Simulation summary

Q: What does transition-state theory on HSE06-D3(BJ)//r2SCAN+rVV10 give for bis(ethylcyclopentadienyl)ruthenium adsorbed on a full inhibitor layer of butylphosphonic acid (bound by BuPO3H2 + OH* → PC4H10O3* + H2O; 5.4 per nm²) on amorphous Al₂O₃ film surface with an areal OH density of 7.2/nm² (1.11 nm² surface unit cell) (remark: not checked against measurements; one patch of a glass that a learned potential made; the reference layer relaxed to a lower form; the slab has a lower form; with estimated vibrations)?
A: The Arrhenius activation energy for molecular desorption (250 °C) is 0.62 eV, the log10[k_des,mol (s⁻¹)] at 150 °C is 10.8 and the log10[k_des,mol (s⁻¹)] at 250 °C is 12.2.

Task: estimate the transition-state theory on ωB97M-V//r2SCAN+rVV10 result for tetrakis(dimethylamido)hafnium adsorbed on a full inhibitor layer of butylphosphonic acid (bound by BuPO3H2 + OH* → PC4H10O3* + H2O; 3.3 per nm²), less one molecule per cell, on amorphous HfO₂ film surface with an areal OH density of 6.7/nm² (1.19 nm² surface unit cell) (remark: not checked against measurements; one patch of a glass that a learned potential made; with estimated vibrations).
Answer: Arrhenius activation energy for molecular desorption (250 °C) 1.07 eV, log10[k_des,mol (s⁻¹)] at 150 °C 6.3, log10[k_des,mol (s⁻¹)] at 250 °C 8.8 and log10[k_des,mol (s⁻¹)] at 350 °C 10.4

Q: What does transition-state theory on HSE06-D3(BJ)//r2SCAN+rVV10 give for bis(ethylcyclopentadienyl)ruthenium adsorbed on a full inhibitor layer of butyl(dimethylamino)dimethylsilane (bound by SiMe2(nBu)(NMe2) + H* → SiC6H15* + C2H7N; 2.1 per nm²) on amorphous SiO2 with 4.1 OH per nm² (1.45 nm² cell) (remark: not checked against measurements; one patch of a glass that a learned potential made; the slab has a lower form; with estimated vibrations)?
A: The Arrhenius activation energy for molecular desorption (250 °C) is 0.66 eV, the log10[k_des,mol (s⁻¹)] at 150 °C is 10.3, the log10[k_des,mol (s⁻¹)] at 250 °C is 11.8 and the log10[k_des,mol (s⁻¹)] at 350 °C is 12.9.

Task: estimate the transition-state theory on optB88-vdW//r2SCAN+rVV10 result for triethylaluminium adsorbed on a full inhibitor layer of aniline (bound by aniline → C6H6N* + ½ H2; 2.6 per nm²) on Mo(110) (clean surface) (1.54 nm² surface unit cell) (remark: not checked against measurements; with estimated vibrations).
Answer: Arrhenius activation energy for molecular desorption (250 °C) 1.20 eV, log10[k_des,mol (s⁻¹)] at 150 °C 5.5, log10[k_des,mol (s⁻¹)] at 250 °C 8.3 and log10[k_des,mol (s⁻¹)] at 350 °C 10.2

Task: estimate the transition-state theory on rev-vdW-DF2//r2SCAN+rVV10 result for trichloro(cyclopentadienyl)hafnium adsorbed on a full inhibitor layer of bis(dimethylamino)dimethylsilane (bound by SiMe2(NMe2)2 → SiC4H12N* + C2H6N*; 1.3 per nm²), less one molecule per cell, on bare W(110) (1.48 nm² cell) (remark: not checked against measurements; the inhibitors move aside, over an unknown barrier; with estimated vibrations).
Answer: Arrhenius activation energy for molecular desorption (250 °C) 1.91 eV, log10[k_des,mol (s⁻¹)] at 150 °C -4.1, log10[k_des,mol (s⁻¹)] at 250 °C 0.3 and log10[k_des,mol (s⁻¹)] at 350 °C 3.2

Task: estimate the transition-state theory on rev-vdW-DF2//r2SCAN+rVV10 result for MoCl5 adsorbed on a full inhibitor layer of (dimethylamino)trimethylsilane (bound by SiMe3(NMe2) → SiC5H14N* + ½ H2; 1.9 per nm²) on Ru(0001) (clean surface) (1.57 nm² surface unit cell) (remark: not checked against measurements; the inhibitors move aside, over an unknown barrier; with estimated vibrations).
Answer: Arrhenius activation energy for molecular desorption (400 °C) 4.42 eV, log10[k_des,mol (s⁻¹)] at 250 °C -24.0, log10[k_des,mol (s⁻¹)] at 400 °C -14.5 and log10[k_des,mol (s⁻¹)] at 550 °C -8.5

Task: estimate the transition-state theory on ωB97M-V//r2SCAN+rVV10 result for tricarbonyl(trimethylenemethane)ruthenium adsorbed on a full inhibitor layer of butanethiol (bound by BuSH + OH* → C4H9S* + H2O; 3.0 per nm²) on hydroxylated m-ZrO₂(1̄11) surface (4.5 bridging OH/nm²) (1.33 nm² surface unit cell) (remark: not checked against measurements; with estimated vibrations).
Answer: Arrhenius activation energy for molecular desorption (250 °C) 0.90 eV, log10[k_des,mol (s⁻¹)] at 150 °C 6.8, log10[k_des,mol (s⁻¹)] at 250 °C 8.9 and log10[k_des,mol (s⁻¹)] at 350 °C 10.3

Q: What does transition-state theory on optB88-vdW//r2SCAN+rVV10 give for bis(ethylcyclopentadienyl)ruthenium adsorbed on a full inhibitor layer of bis(dimethylamino)dimethylsilane (bound by SiMe2(NMe2)2 + H* → SiC4H12N* + C2H7N; 2.0 per nm²), less one molecule per cell, on β-Si3N4(0001) with 6.0 OH and 6.0 NH per nm² (1.50 nm² cell) (remark: not checked against measurements; the slab has a lower form; with estimated vibrations)?
A: The Arrhenius activation energy for molecular desorption (250 °C) is 1.31 eV, the log10[k_des,mol (s⁻¹)] at 150 °C is 2.6, the log10[k_des,mol (s⁻¹)] at 250 °C is 5.6 and the log10[k_des,mol (s⁻¹)] at 350 °C is 7.6.

Q: What does transition-state theory on rev-vdW-DF2//r2SCAN+rVV10 give for trichloro(cyclopentadienyl)hafnium adsorbed on amorphous WO₃, OH coverage 4.1 nm⁻² (native WOx model) (1.46 nm² surface unit cell) (remark: not checked against measurements; one patch of a glass that a learned potential made)?
A: The Arrhenius activation energy for molecular desorption (250 °C) is 0.89 eV, the log10[k_des,mol (s⁻¹)] at 150 °C is 7.5, the log10[k_des,mol (s⁻¹)] at 250 °C is 9.6, the log10[k_des,mol (s⁻¹)] at 350 °C is 11.0 and the log10[k_des,mol (s⁻¹)] at 450 °C is 11.9.

Q: What does transition-state theory on rev-vdW-DF2//r2SCAN+rVV10 give for tricarbonyl(trimethylenemethane)ruthenium adsorbed on a full inhibitor layer of pyridine (bound by pyridine + H* → C5H6N*; 1.4 per nm²) on amorphous TiO₂ film surface with an areal OH density of 4.1/nm² (1.46 nm² surface unit cell) (remark: not checked against measurements; one patch of a glass that a learned potential made; the reference layer relaxed to a lower form; with estimated vibrations)?
A: The Arrhenius activation energy for molecular desorption (250 °C) is 0.49 eV, the log10[k_des,mol (s⁻¹)] at 150 °C is 11.7 and the log10[k_des,mol (s⁻¹)] at 250 °C is 12.8.

Task: estimate the transition-state theory on rev-vdW-DF2//r2SCAN+rVV10 result for MoO2Cl2 adsorbed on a full inhibitor layer of acetic acid (bound by AcOH → C2H3O2* + ½ H2; 5.6 per nm²) on bare TiN(100) slab (1.78 nm² surface unit cell) (remark: not checked against measurements; the adsorbed precursor is ionized, so this holds only at about one per cell; with estimated vibrations).
Answer: Arrhenius activation energy for molecular desorption (400 °C) 0.46 eV, log10[k_des,mol (s⁻¹)] at 250 °C 12.0 and log10[k_des,mol (s⁻¹)] at 400 °C 13.0

Q: What does transition-state theory on r2SCAN+rVV10 give for HfCl4 adsorbed on a full inhibitor layer of aniline (bound by aniline + OH* → C6H6N* + H2O; 2.7 per nm²) on native oxide of molybdenum, modeled as amorphous MoO₃ with 4.1 OH per nm² (1.46 nm² surface unit cell) (remark: not checked against measurements; one patch of a glass that a learned potential made; with estimated vibrations)?
A: The Arrhenius activation energy for molecular desorption (250 °C) is 1.19 eV, the log10 of the attempt frequency for molecular desorption in s⁻¹ at 250 °C is 17.8, the log10[k_des,mol (s⁻¹)] at 150 °C is 3.6, the log10[k_des,mol (s⁻¹)] at 250 °C is 6.3 and the log10[k_des,mol (s⁻¹)] at 350 °C is 8.2.

Task: estimate the transition-state theory on HSE06-D3(BJ)//r2SCAN+rVV10 result for acetic acid adsorbed on amorphous Ta2O5 with 4.7 OH per nm² (1.27 nm² cell) (remark: not checked against measurements; one patch of a glass that a learned potential made; the slab has a lower form).
Answer: Arrhenius activation energy for molecular desorption (250 °C) 1.46 eV, log10[k_des,mol (s⁻¹)] at 150 °C 0.8, log10[k_des,mol (s⁻¹)] at 250 °C 4.1, log10[k_des,mol (s⁻¹)] at 350 °C 6.3 and log10[k_des,mol (s⁻¹)] at 450 °C 7.9

Task: estimate the transition-state theory on optB88-vdW//r2SCAN+rVV10 result for NH3 adsorbed on a full inhibitor layer of acetylacetone (enol) (bound by Hacac → C5H7O2* + ½ H2; 2.7 per nm²) on Cu(111) (clean surface) (1.48 nm² surface unit cell) (remark: r2SCAN+rVV10 missed its lab check on layers' densities and losses; includes a rearrangement of the surface).
Answer: Arrhenius activation energy for molecular desorption (250 °C) 0.47 eV, log10[k_des,mol (s⁻¹)] at 150 °C 11.1, log10[k_des,mol (s⁻¹)] at 250 °C 12.2 and log10[k_des,mol (s⁻¹)] at 350 °C 12.9